Calculated properties

the aqueous cleavage of the Si-O bond of Si(NH2)3-OSiH3 (a cluster model of silicon oxynitride) by H3PO4 with H3O⁺, 3 further explicit waters, etchant at 1 mol/L, its parts already together, associative path | B3LYP-D4/C-PCM (remark: this method missed its lab check; probably overstates the barrier, as another protonated group would leave first) | Gibbs energy rise at 25 °C (between the two points that set ωB97M-V's barrier): 65.3 kJ/mol
adsorbate-free Co(0001), Zn atom (in CH3Zn; bonded to C, and to 3 Co of the surface) of reacted ZnMe2 (split into CH3Zn (on Co) and CH3 (on Co)), coverage 1.19 per nm² | r²SCAN+rVV10 (remark: other products may be lower) | bond length Zn-C: 1.94 Å | shortest bond length Zn-Co (to the surface): 2.52 Å | longest bond length Zn-Co (to the surface): 2.53 Å | height above the adsorbate-free surface's top heavy atom: 2.1 Å
gas-phase formation of Mo(CH3O)Br3 and HBr from MoBr4 and CH3OH by protonolysis | ωB97M-V//ωB97X-D3(BJ) | Eckart tunneling factor at the highest transition state (100 °C): 1 | Eckart tunneling factor at the highest transition state (200 °C): 1 | Eckart tunneling factor at the highest transition state (300 °C): 1 | Eckart tunneling factor at the highest transition state (400 °C): 1
TaIr [No. 51], (101) top surface, current along [010], single crystal with fully diffuse surfaces | PBEsol + a Boltzmann size-effect model (remark: not checked against measurements; its bulk resistivity comes from a calculation that missed its lab check; the lattice has imaginary phonons at 295 K in one or more functionals) | thin-film resistivity at 295 K (5 nm thick): 30.1 μΩ cm | thin-film resistivity at 295 K (10 nm thick): 27.7 μΩ cm | thin-film resistivity at 295 K (20 nm thick): 26.3 μΩ cm
a-Ga-Zn-O (cation ratio Ga:Zn = 2:1), O atom (neighbours Ga at 1.86 Å (which has 4 O), Ga at 1.92 Å (5 O), Zn at 1.97 Å (5 O), Zn at 2.16 Å (3 O); 3.04 Å from the defect) at an O vacancy with one H 2.0 Å away (charge -1; as H on metal; the missing O was bonded to 2 Ga and 2 Zn; the metals nearest to the vacant site are Ga at 1.5 Å, Zn at 1.6 Å, Ga at 2.0 Å, Zn at 2.7 Å and Zn at 2.8 Å) | DFT-r2SCAN (remark: not checked against measurements; a learned potential made the glass; metals trap two of the electrons; without the cell's charged background, about 0.2 eV higher per unit of positive charge; with the core hole its sign may differ) | initial-state O 1s binding-energy shift (relative to its element's mean in the defect-free film): -0.02 eV | initial-state O 1s binding-energy shift (relative to the same atom without the defect): 0.36 eV
the reaction CCHCHCHCC* → CCHCHCHC* + C* on Si-terminated TiSi(210) (axes b < c < a) | optB88-vdW//rev-vdW-DF2 (remark: not checked against measurements; the surface itself rearranges) | reaction energy (each species adsorbed separately): 0.62 eV
Ga-site-doped GaP (F-43m) with 7.7×10²⁰ C atoms per cm³ (3.12% of that sublattice), periodic array of neutral dopants, at the undoped r2SCAN lattice, no spin-orbit coupling | TASK on r²SCAN geometries (remark: not checked against measurements) | computed mean energy of the minority-spin impurity band in the gap (above the valence band edge): 1.75 eV | computed bottom of the minority-spin impurity band in the gap (above the valence band edge): 1.34 eV | computed top of the minority-spin impurity band in the gap (above the valence band edge): 1.87 eV | filling of the minority-spin impurity band in the gap: 25 % | share on C of the minority-spin impurity band in the gap: 20 % | share on C's neighbors of the minority-spin impurity band in the gap: 35 %
adsorbate-free Ru(0001), band of the rock of CH3 bonded to Ru and Si (mixed with the rock of CH3 bonded to Si; the 3rd highest in wavenumber of 3 such; 3 modes per cell) at the reacting site after the step SiHMe3 → SiMe3* + H*, 1.0 nm² cell | rev-vdW-DF2 (remark: such values missed their lab check in r2SCAN+rVV10; the product may have lower forms) | harmonic wavenumber (intensity-weighted mean): 696 cm-1
Al(MeCp)Cl2 adsorbed on Al-terminated D023-ZrAl3(110) | RPBE//rev-vdW-DF2 (remark: the same calculation in rev-vdW-DF2 missed its lab check on binding energies) | harmonic free energy of adsorption at 10 Pa (200 °C): 0.36 eV | harmonic free energy of adsorption at 10 Pa (300 °C): 0.64 eV | harmonic free energy of adsorption at 10 Pa (400 °C): 0.92 eV
amorphous In-Ga-Zn oxide (In:Ga:Zn = 2:1:1), O atom (bonded to 1 In and 2 Ga; 2.00 Å from the defect) at interstitial H (charge +1; as a hydroxyl; nearest metals Ga at 2.4 Å, Ga at 2.6 Å, Ga at 2.8 Å, In at 3.1 Å and Zn at 3.1 Å) | DFT-r2SCAN (remark: such values missed their lab check; a learned potential made the glass) | quadrupole coupling C_Q of ¹⁷O: -3.95 MHz | field-gradient asymmetry η: 0.88
a-In-Zn-O (cation ratio In:Zn = 1:5), Zn atom (bonded to 4 O; 2.68 Å from the defect) at an O vacancy holding two H (charge 0; as two H on metals; the missing O was bonded to 4 Zn; nearest metals Zn at 1.9 Å, Zn at 1.9 Å, Zn at 2.3 Å, Zn at 2.4 Å and Zn at 3.1 Å) | DFT-r2SCAN (remark: such values missed their lab check; a learned potential made the glass) | quadrupole coupling C_Q of ⁶⁷Zn: 26.8 MHz | field-gradient asymmetry η: 0.63
Ti on the Ru site at the coincidence interface between RuAl(110) and O-terminated α-quartz SiO2(0001), one solute atom per 1.26 nm², matched at 10:6 surface cells, rotated by 0°, SiO2 strained by 1.1% and -1% | RPBE (remark: not checked against measurements; an idealized interface, with no sites tried inside the SiO2; the partner has distorted; the host has moments that may be an artifact; the interface was relaxed in a higher electronic state) | segregation energy from a substitutional site in bulk RuAl (negative if bound) (most stable site): -2.13 eV
a-Ga-Zn-O (cation ratio Ga:Zn = 1:1), Ga atom (bonded to 4 O; 3.43 Å from the defect) at interstitial H (charge -1; as a hydroxyl; nearest metals Zn at 2.2 Å, Zn at 2.3 Å, Zn at 2.4 Å, Zn at 2.5 Å and Zn at 2.8 Å) | DFT-r2SCAN (remark: such values missed their lab check; a learned potential made the glass; metals trap two of the electrons; includes a lasting rearrangement of the glass) | quadrupole coupling C_Q of ⁷¹Ga: 19.9 MHz | field-gradient asymmetry η: 0.57
free-standing (010) slab of antipolar orthorhombic (Pbca) ZrO2 with 6 cation layers, indexed on a 10.1 × 5.3 × 5.1 Å cell, at +1.5% biaxial strain, bare | LDA on r²SCAN+rVV10 geometries (remark: not checked against measurements; it may have no barrier to the lower form; only metastable) | surface energy (mean of both faces, relative to the equally strained crystal): 1.67 J/m² | energy relative to the bulk monoclinic (P21/c) phase without strain: 524.7 meV per cation | magnitude of the difference between its faces' vacuum levels: 0.00 eV
interstitial Y in organosilicate glass (SiCOH), CH3/Si = 1/3, charge +1, mean over cells' lowest sites | DFT-r2SCAN (remark: the glass is a bond-switching model) | Bader charge of Y: 2.25 e | net spin moment: 0.0 μB
substrate-free Hf0.5Zr0.5O2 film 2 cation layers thick, cut parallel to the (001) plane of the tetragonal P42/nmc crystal, indexed on a 3.6 × 3.6 × 5.2 Å cell, Hf and Zr in alternate planes, with 2 H2O taken up on each face per 26 Å² cell | r²SCAN+rVV10 (remark: not checked against measurements; it may have no barrier to the lower form; only metastable) | surface stress along the cell's 5.06 Å edge (positive if tensile): -2.03 N/m | surface stress perpendicular to the cell's 5.06 Å edge (positive if tensile): -0.67 N/m | magnitude of the shear surface stress along the cell's 5.06 Å edge: 0.94 N/m